{"compound": "Ca1 O6 Ru1 Sc1 Sr1", "space_group": "No. 4", "method": "r2SCAN", "B0 [GPa]": 166}
{"compound": "Co1 Pd4 Sn4 Zr4", "space_group": "No. 215", "method": "r²SCAN+rVV10", "B0 [GPa]": 137}
{"compound": "Co1 Mn1 Sc1 Si2", "space_group": "No. 129", "method": "r2SCAN", "B0 [GPa]": 151}
{"compound": "CuFeRh2O5", "space_group": "Cmc21", "method": "r²SCAN+U", "B0 [GPa]": 153}
{"compound": "Cd1 S4 Y2", "space_group": "No. 119", "method": "r2SCAN", "B0 [GPa]": 79}
{"compound": "Ge1 Mn3 Zr2", "space_group": "No. 194", "method": "r2SCAN", "B0 [GPa]": 95}
{"compound": "magnesium bismuthate (Bi2MgO6)", "space_group": "No. 136", "method": "r2SCAN", "B0 [GPa]": 142}
{"compound": "C16 Mn1 Sc3 Ti12", "space_group": "No. 229", "method": "r2SCAN", "B0 [GPa]": 239}
{"compound": "Al5 Fe4 Nb1 Ru2", "space_group": "No. 10", "method": "r2SCAN", "B0 [GPa]": 155}
{"compound": "Cs1 F3 V1", "space_group": "No. 194", "method": "r²SCAN+U", "B0 [GPa]": 60}
{"compound": "Al3 V1 Zr2", "space_group": "No. 194", "method": "PBEsol", "B0 [GPa]": 121}
{"compound": "B8 Lu1 Rh8 Y1", "space_group": "No. 115", "method": "r2SCAN", "B0 [GPa]": 246}
{"compound": "LiFeSe2", "space_group": "P1", "method": "r²SCAN+rVV10", "B0 [GPa]": 39}
{"compound": "Si1 Ti3", "space_group": "No. 223", "method": "r2SCAN", "B0 [GPa]": 130}
{"compound": "Cr2 Cs1 O6 Os1", "space_group": "No. 149", "method": "r²SCAN+U", "B0 [GPa]": 58}
{"compound": "Fe1 Ge1 Mg1 O6 V1", "space_group": "No. 1", "method": "r²SCAN+U", "B0 [GPa]": 178}
{"compound": "Cs1 S1 Se2 V3", "space_group": "No. 11", "method": "r²SCAN+D4", "B0 [GPa]": 28}
{"compound": "Mn2 Ni1 Te4", "space_group": "No. 14", "method": "r²SCAN+rVV10", "B0 [GPa]": 21}
{"compound": "V3O4", "space_group": "P2/c", "method": "r2SCAN", "B0 [GPa]": 137}
{"compound": "tin(IV) pyrophosphate (SnP2O7)", "space_group": "No. 148", "method": "r2SCAN", "B0 [GPa]": 62}
{"compound": "cuprous ferrite (CuFeO2)", "space_group": "No. 33", "method": "r²SCAN+U", "B0 [GPa]": 124, "measured": "CuFeO2 (delafossite): bulk modulus = 156 GPa (powder, 3rd-order Birch-Murnaghan fit to 10 GPa, high-pressure XRD)"}
{"compound": "Ga1 Mn2 Pd1", "space_group": "No. 139", "method": "r2SCAN", "B0 [GPa]": 115}
{"compound": "Ba6 Br14 Sr1", "space_group": "No. 148", "method": "r2SCAN", "B0 [GPa]": 27}
{"compound": "Ag1 K4 S2 Te1", "space_group": "No. 5", "method": "r2SCAN", "B0 [GPa]": 16}